Task: estimate the r²SCAN+rVV10 result for the etch step (*Si)2(*SiF)CF + F2(g) → (*Si)(*SiF)CF2 + *SiF (F2 breaking the C-Si back bond; C in place of the reacting Si atom) on (100) silicon with a 2×1 dimer reconstruction and every dimer atom singly F-terminated (1.18 nm² supercell).
Answer: change in outward dipole moment per cell after the reaction step and removal of any gaseous product, relative to the surface before the step -0.05 e Å

Task: estimate the r²SCAN+rVV10 result for the etch step (*O)2SiF2 + HF(g) + NH3(g) → (*O)SiF3 + *OH + NH3(g) (HF breaking the Si-O back bond, with NH3 as the proton's relay; once the site has reacted with 1 HF) on α-cristobalite SiO2(101) surface with a coverage of 4.9 F/nm² (1.63 nm² supercell).
Answer: change in outward dipole moment per cell after the reaction step and removal of any gaseous product, relative to the surface before the step 0.05 e Å